| formula | space group | case | method | remark | substitution energy [eV] |
|---|---|---|---|---|---|
| Nb5 Se4 | I4/m, no. 87 | Br_Se center, on 1 of 12 sublattice sites | OFR2 | doubtful: it includes the strain energy of another functional's geometry | 1.41 |
| Ge4 Mn1 Ni3 Sr2 | C222, no. 21 | Ag_Ni center (5-fold site), on 1 of 9 sublattice sites | PET-OMat-S (machine-learned potential) | - | 0.62 |